{"compound": "CdZnSSe", "space_group": "Pmn21", "method": "PBEsol", "volume [Å³/atom]": 23.5}
{"compound": "tetragonal AlK₂F₅", "space_group": "No. 123", "method": "r²SCAN", "static dielectric constant": 5.2}
{"compound": "B2 AlPd", "space_group": "No. 221", "method": "EAM (force field)", "volume [Å³/atom]": 16.1}
{"compound": "monoclinic Li₂Rb₂GeO₄", "space_group": "No. 12", "method": "HSE06", "calculated smallest direct gap [eV]": 4.656}
{"compound": "orthorhombic MgCaSrAs₂", "space_group": "No. 36", "method": "optB88-vdW", "volume [Å³/atom]": 26.6}
{"compound": "orthorhombic Pb₂PtCaO₆", "space_group": "No. 65", "method": "HSE06", "bulk modulus [GPa]": 148}
{"compound": "tetragonal GaAgCa₂", "space_group": "No. 123", "method": "optB88-vdW", "volume [Å³/atom]": 24.7}
{"compound": "cubic Ag₃CrSe₄", "space_group": "No. 215", "method": "PBEsol", "formation energy [eV/atom]": -0.10}